Calculated properties

According to r2SCAN meta-GGA, a freestanding 0.7-nm-thick (10-10)-oriented thin film of elemental ruthenium (Ru) [P6_3/mmc, hexagonal] (6 atomic layers, both faces Ru-terminated and cut 0.78 Å above the next layer, with 8.7 O atoms/nm² adsorbed in an ordered layer on the top face, 300 K, current along [1-210], by projection on atomic spheres) (remark: magnetic here, unlike the bulk, perhaps spuriously; functionals differ widely on its moments) has a share of the ballistic conductance (on the adsorbed O) of 3.5 %, a share of the ballistic conductance (layer 1 from the top) of 19.4 %, a share of the ballistic conductance (layer 2 from the top) of 15.2 %, a share of the ballistic conductance (layer 3 from the top) of 15.6 %, a share of the ballistic conductance (layer 4 from the top) of 15.9 % and a share of the ballistic conductance (layer 5 from the top) of 13.6 %. At the HSE06 hybrid DFT level, the vacancy-lithium pair (V_Si–Li_i) in alpha-quartz silicon(IV) oxide (charge -2, spin 1/2, about C1 symmetry, nucleus: O with 2 Si at 1.60 to 1.65 Å, 4.83 Å from the atom with the most spin) (remark: HSE06, which gave the structure, may spread the hole too far) shows a net p spin on the atom (in its PAW sphere) of 0.009 electrons.